First-principles data

formula  case  theory  remark  quadrupole coupling C_Q of ⁶⁷Zn [MHz]  field-gradient asymmetry η
InGaZnO4 (amorphous, quench rate = 3 K/ps)  Zn atom (bonded to 4 O; 3.40 Å from the defect) at an O vacancy holding one H (charge -1; as H on metal; the missing O was bonded to 2 In, 1 Ga and 1 Zn; nearest metals In at 1.3 Å, In at 2.1 Å, Ga at 2.3 Å, Zn at 2.7 Å and Ga at 3.4 Å)  DFT (r2SCAN)  such values missed their lab check; a learned potential made the glass; metals trap two of the electrons, and in HSE06 such forms are almost never as stable as charge +1  21.9  0.65